First-principles data

When the reaction O-[C6H11]* + Ru(EtCp)2 → O-Ru(EtCp)* + [C6H11]EtCp (Ru(EtCp)2 = bis(ethylcyclopentadienyl)ruthenium) at a full inhibitor layer of 3-hexyne (bound by hexyne + H* → C6H11*; 2.5 per nm²), less one molecule per cell, on amorphous HfO2 with 6.7 OH per nm² (1.19 nm² cell) is calculated with r2SCAN+rVV10 (remark: one patch of a glass that a learned potential made), the reacting C-C distance at the transition state is 2.03 Å, the reacting Ru-O distance at the transition state is 2.16 Å, the reacting C-O distance at the transition state is 1.38 Å, the reacting Ru-C distance at the transition state (shortest of 5) is 2.14 Å and the reacting Ru-C distance at the transition state (longest of 5) is 3.02 Å.